[optB88-vdW//rev-vdW-DF2] CH3* scission to CH2* + H* on Si-terminated PtSi (011) (axis convention b < a < c) precovered by 15.8 Si nm⁻², simulation cell of 1.58 nm² in the surface plane (remark: the same calculation in rev-vdW-DF2 missed its lab check on clean surfaces' barriers; the surface itself rearranges; the layer rearranges into a lower form than its reference; the barrier may be too high, as the path starts above the reactants' lowest state; the search may have missed a lower arrangement of the layer): E_a from the adsorbed reactant = 2.36 eV